[LAK on r2SCAN geometries] a-GaZnO (Ga:Zn = 5:1), O vacancy with one H 2.2 Å away (charge 0; as H on metal; the missing O was bonded to 2 Ga and 1 Zn; the metals nearest to the vacant site are Ga at 1.8 Å, Ga at 2.0 Å, Zn at 2.4 Å, Ga at 3.1 Å and Ga at 3.1 Å) (remark: not checked against measurements; a learned potential made the glass; this form is never the stable one in HSE06): standard deviation of the complete electron paramagnetic resonance line shape from hyperfine coupling to indium, gallium and hydrogen nuclei = 43.5 mT, RMS field spread σB of the whole In, Ga and H EPR hyperfine pattern about its center of gravity (largest single-nucleus contribution excluded) = 20.3 mT, spin participation ratio (as a fraction of a cell of about 170 atoms) = 0.046
[DFT (r2SCAN)] low-density amorphous structure of InGaZnO4 at 4.75 grams per cubic centimetre, O vacancy holding one H (charge 0; as H on metal; the missing O was bonded to 3 In; nearest metals In at 2.3 Å, In at 2.3 Å, In at 3.0 Å, Zn at 3.2 Å and Ga at 3.2 Å) (remark: not checked against measurements; a learned potential made the glass; this form is never the stable one in HSE06): standard deviation of the complete electron paramagnetic resonance line shape from hyperfine coupling to indium, gallium and hydrogen nuclei = 562.5 mT, RMS field spread σB of the whole In, Ga and H EPR hyperfine pattern about its center of gravity (largest single-nucleus contribution excluded) = 13.5 mT, spin participation ratio (as a fraction of a cell of about 170 atoms) = 0.030
[LAK on r2SCAN geometries] amorphous In-Ga-Zn oxide (In:Ga:Zn = 1:2:1), O vacancy (charge +1; the missing O was bonded to 3 Ga; nearest metals Ga at 1.8 Å, Ga at 1.9 Å, Ga at 2.2 Å, Zn at 2.8 Å and Ga at 3.5 Å) (remark: not checked against measurements; a learned potential made the glass; this form is never the stable one in HSE06): standard deviation of the complete electron paramagnetic resonance line shape from hyperfine coupling to indium, gallium and hydrogen nuclei = 109.3 mT, RMS field spread σB of the whole In, Ga and H EPR hyperfine pattern about its center of gravity (largest single-nucleus contribution excluded) = 8.1 mT, spin participation ratio (as a fraction of a cell of about 170 atoms) = 0.031
[HSE06 on r2SCAN geometries] a-InGaO (In:Ga = 1:2), O vacancy (charge +1) (remark: not checked against measurements; a learned potential made the glass; such forms are almost never the stable ones; some sites may ionize in a larger cell): standard deviation of the full EPR spectrum due to In, Ga and H hyperfine coupling, averaged over 28 sites = 182.5 mT, SD of the complete ESR hyperfine pattern from In, Ga and H (minimum of 28 sites) = 50.1 mT, greatest overall electron spin resonance rms line width due to In, Ga and H hyperfine structure among 28 sites = 670.2 mT, 1σ spread over 28 sites in the rms width of the full EPR spectrum due to In, Ga and H hyperfine splittings = 151.8 mT